Computed values

Q: What does rev-vdW-DF2//r2SCAN+rVV10 give for the reaction O-H* + (O)2GaEt* → (O)3Ga* + C2H6 (later ligand exchange; following O-H* + GaEt3 → O-GaEt2* + C2H6 and then O-H* + O-GaEt2* → (O)2GaEt* + C2H6; the grafted Ga is bonded to two O of the surface) on non-crystalline SiO2 with 4.1 surface OH per nm² (1.45 nm² cell) (remark: r2SCAN+rVV10 missed its lab check on barriers; may be largely strain; one patch of a glass that a learned potential made)?
A: The activation barrier is 1.86 eV and the reverse barrier (from the adsorbed products) is 1.13 eV.

Task: estimate the HSE06-D3(BJ)//r2SCAN+rVV10 result for the reaction Si-H* + Hf(MeCp)2Me2 → Si-Me* + HfH(MeCp)2Me (Hf(MeCp)2Me2 = dimethylbis(methylcyclopentadienyl)hafnium) on Si(100)-(2×1):H with one H per dimer atom (1.18 nm² cell) (remark: r2SCAN+rVV10 missed its lab check on barriers; crowded by its periodic images).
Answer: activation barrier (from the adsorbed state) 1.06 eV

Task: estimate the rev-vdW-DF2//r2SCAN+rVV10 result for the reaction CH3* + H* → CH4(g) (recombinative desorption) at the two atoms of the upper terrace's last dimer (Si-CH3 and Ge-H) on otherwise H-covered Si(001)-(2×1) with SB steps (rebonded) (4.73 nm² cell) (remark: r2SCAN+rVV10 missed its lab check on barriers).
Answer: activation barrier 2.31 eV and reverse barrier (from the adsorbed products) 1.18 eV

Task: estimate the RPBE//r2SCAN+rVV10 result for the etch step (*N)2(*NH)SiF + HF(g) → (*N)2SiF2···*NH2 (HF adding across the Si-N back bond (to *NH); biaxially strained by +4%) on β-Si3N4(0001) with a mixed termination of 6.0 NH2 nm⁻² and 6.0 NH nm⁻² (1.62 nm² cell) (remark: r2SCAN+rVV10 missed its lab check on barriers; a higher saddle may lie on the way).
Answer: activation barrier (from the adsorbed state) 1.49 eV, transition-state energy (relative to the separated reactants) 1.01 eV and reverse barrier 0.39 eV